Computed values

* rutile GeO$_{2}$ (P4$_{2}$/mnm, no. 136), F$_\text{O}$ defect, with the pure elements as reservoirs: rev-vdW-DF2 with HSE06 band edges (remark: not checked against measurements) E$_{form}$ (E$_{F}$ at midgap) -0.83 eV, stable charge state q at midgap E$_{F}$ 1 e
* Al$_{7}$N$_{8}$Sc (Cm, no. 8), Mo$_\text{Al}$ defect, an ordered alloy, on the 2a site with 4 N neighbours at a mean 1.91 Å, with the pure elements as reservoirs: r2SCAN with HSE06 band edges (remark: not checked against measurements) E$_{form}$ (E$_{F}$ at midgap) 3.97 eV, stable charge state q at midgap E$_{F}$ 1 e
* Si, Al$_\text{i}$ defect, with the pure elements as reservoirs: HSE06 hybrid DFT (remark: a lower state may be missing; not checked against measurements) E$_{form}$ (E$_{F}$ at midgap) 2.86 eV, stable charge state q at midgap E$_{F}$ 1 e, energy of formation for net charge +2 with the electron chemical potential at the VBM 2.08 eV, energy of formation for net charge +1 with the electron chemical potential at the VBM 2.29 eV
* rutile O$_{2}$Ti, Ni$_\text{i}$ defect, with the pure elements as reservoirs: rev-vdW-DF2 with HSE06 band edges (remark: a lower state may be missing; not checked against measurements) E$_{form}$ (E$_{F}$ at midgap) 0.12 eV, stable charge state q at midgap E$_{F}$ 3 e